Computed values

LDA run on TiSi3O8 (P3) finished: volume = 17.4 Å³ per atom
PBE run on WCu5 (P6322), pressurized to 6 GPa finished: volume = 12.4 Å³ per atom